Calculated properties

r²SCAN+D3(BJ) predicts that the (311) surface of VRh3 (space group Pm-3m) (4.5 Å film) (remark: doubtful: it includes the strain energy of another functional's geometry) has a surface energy of 3.04 J/m².

LDA predicts that a neutral Te vacancy (next to 2 Ga and 1 In) in InGaTe3 (space group P1) (30-atom cell) has a calculated widest gap near the Fermi level of 0.592 eV and a calculated gap between filled and empty levels of 0.592 eV.

HSE06 gives the (110) face of MgNi2Sb (space group Fm-3m) (slab thickness = 6.5 Å) (remark: doubtful: it includes the strain energy of another functional's geometry) a surface energy of 1.02 J/m².

rVV10 gives a two-dimensional (2D) nanosheet of ScHf3Te8 (space group C2/m) (2L) a mean distance to the nearest neighbour of 2.916 Å, a height between the outermost atoms of 10.58 Å and a mean spacing of the layers of 6.989 Å.

HISS gives Pt substituting for Ni (12-fold site) in ZrNi5Si (space group P4/mmm) (1 in 20) a density of states within about 0.4 eV of the Fermi level of 0.222 states/eV per atom.

GW (G₀W₀@r²SCAN) gives the V_{Ga}× defect in TiGaF5 (space group C2/c) (28-atom supercell) (remark: doubtful) a calculated widest gap near the Fermi level of 4.005 eV.

HSE06 predicts that the (10-10) surface of Zr2Co3Al (space group P63/mmc) (8.7 Å film) has a work function of 3.74 eV.

r2SCAN gives the V_{Ir}× defect in LiIrF6 (space group R-3) (32-atom supercell) a mean outward shift of the defect site's first shell of neighbours of 0.201 Å and a largest shift of a host atom of 0.256 Å.